Simulation summary

monoclinic ZrO2 (space group P21/c), Ge on Zr's site next to Mg on Zr's site, charge -1, spin 1/2, about C1 symmetry, nucleus: Zr with 7 O at 2.09 to 2.21 Å, 3.12 Å from the atom with the most spin by PBEsol on HSE06 geometries (remark: this charge is never the stable one; the isotropic part is numerically unsure by about 3 MHz; the isotropic part lacks core polarization) => isotropic ⁹¹Zr HFCC 5.60 MHz
ordered Hf₀.₅Zr₀.₅O₂ (space group No. 7), Y substituting for Zr paired with W substituting for Hf (Y_{Zr}–W_{Hf}), polar orthorhombic phase, Hf and Zr in alternate (001) planes, charge -1, spin 1, about C1 symmetry, nucleus: Zr with 7 O at 2.04 to 2.25 Å, 3.44 Å from the atom with the most spin by DD-PBE0 on HSE06 geometries (remark: hardly checked against measurements for such a metal; the isotropic part is numerically unsure by about 3 MHz; the isotropic part lacks core polarization) => isotropic ⁹¹Zr HFCC -6.85 MHz